DFT results

Within r2SCAN+U, KLa2NiO5 (P21/c) (remark: the magnetic order is undecided) is found to have a net magnetic moment μ of 0.11 μB/atom.

Within PBE, SmIr2Si2 (I4/mmm) (remark: 4f moments left out) is found to have a net magnetic moment μ of 0.00 μB/atom.

Within r2SCAN, orthorhombic Ni₂Co₂FeTh (Cmmm, No. 65) is found to have a net magnetic moment μ of 0.00 μB/atom.

orthorhombic HfAuTlSe₃ (Cmcm, No. 63) was studied in r2SCAN, where its net magnetic moment μ equals 0.00 μB/atom.

CsAuSe (Cmcm) was studied in HSE06, where its net magnetic moment μ equals 0.00 μB/atom.

Within r2SCAN, Sm2V2O3S2 (I4/mmm) (remark: 4f moments left out) is found to have a net magnetic moment μ of 0.00 μB/atom.

tetragonal MnScC₂ (P4/nmm, No. 129) was studied in r2SCAN, where its net magnetic moment μ equals 0.00 μB/atom.

hexagonal Pt₃Yb₅ (P6₃/mcm, No. 193) was studied in r2SCAN, where its net magnetic moment μ equals 0.00 μB/atom.

Within PBEsol, Ti3Tc2 (I4/mmm) is found to have a net magnetic moment μ of 0.00 μB/atom.

orthorhombic MoTeS (Pnma, No. 62) was studied in r2SCAN+D4, where its net magnetic moment μ equals 0.00 μB/atom.

Within PBE, hexagonal Al₂SiC₃ (P6₃mc, No. 186) is found to have a net magnetic moment μ of 0.00 μB/atom.

Sr2TlIn (Fm-3m) was studied in r2SCAN, where its net magnetic moment μ equals 0.01 μB/atom.

K3Bi2 (C2/c) was studied in r2SCAN+rVV10, where its net magnetic moment μ equals 0.00 μB/atom.

Within r2SCAN, tetragonal Tc₄Zr₄Si₇ (I4/mmm, No. 139) is found to have a net magnetic moment μ of 0.00 μB/atom.

monoclinic Pd₂Sr₂Sb (C2/c, No. 15) was studied in r2SCAN+rVV10, where its net magnetic moment μ equals 0.00 μB/atom.

RbRu2O4F3 (C2) was studied in r2SCAN+rVV10, where its net magnetic moment μ equals 0.00 μB/atom.

Within r2SCAN+rVV10, orthorhombic ZnOHF (Pmn2₁, No. 31) is found to have a net magnetic moment μ of 0.00 μB/atom.

Within r2SCAN, Pb2FeSbO6 (C2) is found to have a net magnetic moment μ of 0.00 μB/atom.

Within r2SCAN, hexagonal PbHgNa₂ (P6₃/mmc, No. 194) is found to have a net magnetic moment μ of 0.00 μB/atom.

tetragonal SnNa₂SiO₅ (P4/nmm, No. 129) was studied in r2SCAN, where its net magnetic moment μ equals 0.00 μB/atom.

hexagonal ZrBr (P6̄m2, No. 187) was studied in PBE, where its net magnetic moment μ equals 0.00 μB/atom.

Within r2SCAN, orthorhombic CaB₂C₆ (Fmm2, No. 42) is found to have a net magnetic moment μ of 0.00 μB/atom.

trigonal BiLuTe₃ (P3m1, No. 156) was studied in r2SCAN+D4, where its net magnetic moment μ equals 0.00 μB/atom.

Within r2SCAN, orthorhombic OsWB₂ (Pmc2₁, No. 26) is found to have a net magnetic moment μ of 0.00 μB/atom.